{"formula": "YAgTe2", "sg": "P-421m, tetragonal", "case": "(100) facet, film thickness 13.8 Å", "xc": "DFT-PBE", "remark": "doubtful: it includes the strain energy of another functional's geometry", "surface energy per unit area [J m⁻²]": 0.4}
{"formula": "CaLi2", "sg": "I4/mmm, tetragonal", "case": "(100) facet, film thickness 13.3 Å", "xc": "DFT-PBEsol", "surface energy per unit area [J m⁻²]": 0.5}
{"formula": "LaNbO4 (lanthanum orthoniobate)", "sg": "I41/a, tetragonal", "case": "(001) facet, film thickness 11.7 Å", "xc": "rev-vdW-DF2", "remark": "doubtful: it includes the strain energy of another functional's geometry", "surface energy per unit area [J m⁻²]": 0.9}
{"formula": "BaAl4", "sg": "I4/mmm, tetragonal", "case": "(100) facet, film thickness 4.5 Å", "xc": "DFT-PBE", "remark": "doubtful: it includes the strain energy of another functional's geometry", "surface energy per unit area [J m⁻²]": 0.8}
{"formula": "ZrTa5C6", "sg": "C2/m, monoclinic", "case": "(100) facet, film thickness 14.4 Å", "xc": "DFT-PBE", "surface energy per unit area [J m⁻²]": 3.4}
{"formula": "Nb4N5", "sg": "I4/m, tetragonal", "case": "(001) facet, film thickness 4.3 Å", "xc": "PET-OMat-S (machine-learned potential)", "surface energy per unit area [J m⁻²]": 1.1}
{"formula": "BaMoS3", "sg": "P63/mmc", "case": "(10-10) surface, 17.3 Å film", "xc": "CHGNet 0.3.0 (machine-learned potential)", "surface energy per unit area [J m⁻²]": 0.1}
{"formula": "AgCuAl3", "sg": "P3m1", "case": "(11-20) surface, 4.2 Å film", "xc": "DFT-PBEsol", "surface energy per unit area [J m⁻²]": 1.0}
{"formula": "Mg2HgZn2Te5", "sg": "R3m, rhombohedral", "case": "(11-20) facet, film thickness 9.0 Å", "xc": "PET-OMat-S (machine-learned potential)", "surface energy per unit area [J m⁻²]": 0.2}
{"formula": "CsGaS2-mC16", "case": "(001) facet, film thickness 8.3 Å", "xc": "DFT-PBE", "surface energy per unit area [J m⁻²]": 0.4}
{"formula": "rutile germanium oxide", "case": "(001) facet, film thickness 4.3 Å", "xc": "DFT (LDA)", "remark": "doubtful: it includes the strain energy of another functional's geometry", "surface energy per unit area [J m⁻²]": 2.8}
{"formula": "HfTiO4 (hafnium titanate)", "sg": "C2/m, monoclinic", "case": "(100) facet, film thickness 15.0 Å", "xc": "PET-OMAD-S (machine-learned potential)", "surface energy per unit area [J m⁻²]": 1.3}
{"formula": "HfSiTe (hafnium silicon telluride)", "sg": "P4/nmm, tetragonal", "case": "(100) facet, film thickness 7.3 Å", "xc": "RPBE", "remark": "doubtful: it includes the strain energy of another functional's geometry", "surface energy per unit area [J m⁻²]": 1.3}
{"formula": "geikielite (magnesium metatitanate)", "case": "(0001) facet, film thickness 4.7 Å", "xc": "DFT-r2SCAN", "surface energy per unit area [J m⁻²]": 2.1}
{"formula": "Ba3GaN3", "sg": "P63/m, hexagonal", "case": "(0001) facet, film thickness 11.4 Å", "xc": "vdW-DF-C09", "remark": "doubtful: it includes the strain energy of another functional's geometry", "surface energy per unit area [J m⁻²]": 0.7}
{"formula": "ZrNbCN", "sg": "P3m1, trigonal", "case": "(11-20) facet, film thickness 7.8 Å", "xc": "DFT-PBEsol", "surface energy per unit area [J m⁻²]": 3.3}
{"formula": "WNi", "sg": "P4/mmm", "case": "(110) surface, 7.5 Å film", "xc": "PET-OMat-S (machine-learned potential)", "surface energy per unit area [J m⁻²]": 2.7}
{"formula": "MgZnO2", "sg": "Pmc21", "case": "(010) surface, 11.2 Å film", "xc": "PET-OMat-S+D3(BJ) (machine-learned potential)", "surface energy per unit area [J m⁻²]": 1.5}
{"formula": "InScAl2O6", "sg": "P21/c", "case": "(001) surface, 7.7 Å film", "xc": "vdW-DF-cx", "remark": "doubtful: it includes the strain energy of another functional's geometry", "surface energy per unit area [J m⁻²]": 1.6}
{"formula": "Al5InP3As3", "sg": "Cm, monoclinic", "case": "(010) facet, film thickness 6.0 Å", "xc": "DFT-PBEsol", "surface energy per unit area [J m⁻²]": 0.9}
{"formula": "Pb2STe", "sg": "R-3m", "case": "(11-20) surface, 6.5 Å film", "xc": "DFT-r2SCAN", "remark": "doubtful: it includes the strain energy of another functional's geometry", "surface energy per unit area [J m⁻²]": 0.5}
{"formula": "Sc4InN5", "sg": "C2/m, monoclinic", "case": "(100) facet, film thickness 9.2 Å", "xc": "DFT-PBE", "remark": "doubtful: it includes the strain energy of another functional's geometry", "surface energy per unit area [J m⁻²]": 3.3}
{"formula": "RbMoRuAs2", "sg": "I-4m2", "case": "(100) surface, 5.8 Å film", "xc": "MACE-MPA-0 (machine-learned potential)", "surface energy per unit area [J m⁻²]": 0.9}
{"formula": "YSc2InN4", "sg": "I4/mmm, tetragonal", "case": "(100) facet, film thickness 7.0 Å", "xc": "PET-OMAD-S (machine-learned potential)", "surface energy per unit area [J m⁻²]": 1.1}